orthorhombic antimony sulfide, aluminum interstitial | DD-RSH-CAM (remark: this charge state isn't settled) | nearest-neighbor Al-S distance (charge state +3): 2.22 Å | nearest-neighbor Al-S distance (charge state +1): 2.23 Å
unsupported 6-cation-layer Hf0.5Zr0.5O2 (001) slab cleaved from the monoclinic P21/c phase, Hf and Zr in alternate planes, 2×1 cell, bare, doped with 1 Ba for Hf and 1 O vacancy per 53 Å² cell, dopants in the second cation layer at the face with the lower vacuum level before doping | LDA on r2SCAN+rVV10 geometries (remark: the same calculation in r2SCAN+rVV10 missed its lab check) | segregation energy of Ba from the film's middle, negative if favorable: -1.080 eV per Ba
alpha-quartz silicon dioxide, vacancy–fluorine complex (V_O–F_O), net spin 1 μB at charge +2 and 0 μB at charge +1, in a metastable form at charge +1 | r²SCAN (remark: one charge is never the lowest (negative U); the pair isn't bound at some charges) | configuration-coordinate difference ΔQ between the q = +2 and q = +1 equilibrium geometries: 3.70 amu^½ Å | largest shift in atomic position between the relaxed +2 and +1 charge states: 0.56 Å
hexagonal IrAl3 (P63/mmc), substrate-free layer, 0.21 nm thick, parallel to the (11-20) plane, 1 atomic layer | RPBE on rescaled r2SCAN geometries (remark: partly reconstructed from the ideal cut) | DOS at E_F: 0.717 states/(eV atom)
sinoite (disilicon dinitride oxide), titanium on the silicon site, net spin 0 μB at charge 0 and 1 μB at charge -1 | HISS (remark: such values missed their lab check) | structural relaxation energy of the q = 0 state from the atomic positions of the q = -1 state: 1.06 eV | HR factor, q = 0, starting at the q = -1 geometry: 18 | effective vibrational quantum ħΩ at charge 0 along the generalized coordinate Q between charge states 0 and -1: 50 meV | structural relaxation energy of the q = -1 state from the atomic positions of the q = 0 state: 1.05 eV | HR factor, q = -1, starting at the q = 0 geometry: 19 | effective vibrational quantum ħΩ at charge -1 along the generalized coordinate Q between charge states 0 and -1: 48 meV
monoclinic HfO2 (-111) surface after fluorination (18.3 × 10¹⁴ F atoms/cm²), F atom (bonded to C; one of 3 alike) of intact adsorbed CF3COOH, coverage 0.76 per nm² | PBEsol ΔSCF on r2SCAN+rVV10 geometries (remark: its lab check passed, but had no case like this; the surface is metastable, as it has a lower form; a bond of the surface opens) | F 1s BE (vs. E_vac of the adsorbate-free surface, one-point calibration to experiment): 694.39 eV
the reaction SiH4* + Cl* → SiH3* + HCl* on Si-terminated NiSi2(111) precovered with 9.5 Cl per nm², 1.15 nm² cell | rev-vdW-DF2 (remark: this method missed its lab check on clean surfaces' barriers; the barrier may be too high, as the path starts above the reactants' lowest state; the surface itself rearranges; the layer rearranges into a higher form than its reference, and a lower one may exist; the clean surface's value is doubtful; it binds differently on the clean surface) | transition-state energy relative to that on the clean surface, both referenced to the gas phase: 2.69 eV
decomposition step of surface-bound cyclic CH(CH3)CH2CH2CH2CH2 to cyclic C(CH3)CH2CH2CH2CH2 plus adsorbed H on Rh(100) | harmonic transition-state theory on optB88-vdW//rev-vdW-DF2 (remark: the same calculation in rev-vdW-DF2 missed its lab check on barriers) | decadic logarithm of the forward rate coefficient in s⁻¹ at 200 °C: 6.1 | decadic logarithm of the forward rate coefficient in s⁻¹ at 300 °C: 7.2 | decadic logarithm of the forward rate coefficient in s⁻¹ at 400 °C: 8.0 | log10(k_rev/s⁻¹) at 300 °C, per site at unit coverages: 7.0 | log10 of the reaction probability per gas-surface collision at 300 °C: -1.5
a-In-Zn-O (cation ratio In:Zn = 2:1), 17 O atoms (those within 4 Å of the defect) at an O vacancy holding two H (charge 0; as two H on metals; the missing O was bonded to 4 In; nearest metals In at 1.7 Å, In at 2.4 Å, In at 2.4 Å, In at 2.8 Å and Zn at 3.7 Å) | r²SCAN (remark: not checked against measurements; a learned potential made the glass; includes a lasting rearrangement of the glass) | average defect-induced change in the initial-state O 1s binding energy of the same atoms: 0.24 eV
otherwise H-covered 2×1 surface of diamond(001), reaction H2O(g) → OH* + H* (dissociative adsorption) at the two atoms of one dimer (bare C and bare C), 1.01 nm² cell | RPBE//r2SCAN+rVV10 (remark: not checked against measurements) | E_ads of the unreacted molecule (negative = bound): -0.09 eV | energy of reaction, from isolated reactants to product: -2.28 eV
alpha-gallium(III) oxide, calcium on the gallium site | HSE06 (remark: the host's gap may be too narrow; not checked against measurements) | (+/-) charge transition level above the VBM: 0.89 eV | (+/-) charge transition level below the CBM: 3.75 eV
unfunctionalized TiN(100), ordered monolayer of the sulfonic acid C18H38O3S (R-SO3H → RSO3* + ½ H2, R = octadecyl), 3.2 molecules per nm², 2 per cell | rev-vdW-DF2 | number of gauche torsions along the tails, N_g: 0 per cell | avg. no. of bonds to substrate: 2 per molecule | bond length ⟨r(O_mol–Ti_surf)⟩: 2.10 Å
the aqueous equilibrium [Ce(H2O)8]³⁺ + C6H8N3O2⁻ ⇌ [Ce(C6H8N3O2)(H2O)7]²⁺ + H2O, ligand, in any protonation state: L-histidinate | LC-ωPBE-D3(BJ)/SMD//B3LYP-D4 with no outer waters (remark: the same calculation in ωB97M-V/SMD missed its lab check; the method's mean absolute error on like measurements is 10.4 log units) | log₁₀ K_bind (25 °C): 10.5
HfSiO4 (I41/amd), B on Si's site next to Si on Hf's site, charge 0, spin 1/2, about C1 symmetry, nucleus: Si with 4 O at 1.57 to 1.67 Å, 3.25 Å from the atom with the most spin | HSE06 (remark: a lower, rearranged state exists; the isotropic part lacks core polarization) | ²⁹Si HFC A_xx (principal value of smallest magnitude): 0.85 MHz | ²⁹Si A-tensor principal component of second-largest magnitude: 2.06 MHz | ²⁹Si HF tensor principal value A_ii (largest in magnitude): 2.15 MHz
bare (001) surface of monoclinic ZrO2, etch step *OH + *OH → *O + H2O(g) (H2O forming from OH and a neighbouring OH; once the site has reacted with 2 HF), 1.07 nm² cell | r2SCAN+rVV10 (remark: the initial surface may have a lower form; the surface is metastable, as it has a lower form) | zero-point correction to the activation barrier: 0.01 eV | zero-point vibrational energy correction to the reaction energy, products at infinite separation: -0.10 eV
3C-silicon carbide (F-43m), iron on the silicon site, charge +1, 1 unpaired electron | HSE06 (partly with r2SCAN force constants) + T-matrix (remark: not checked against measurements; the defect's scattering is probably a little low; a charged defect's resonance can depend on the cell's size; leaves out scattering by the defect's spin or reorientation; from a small supercell, whose images affect the defect strongly) | lowest frequency of resonant phonon scattering, identified from phase shifts, sharp or broad: 6.4 THz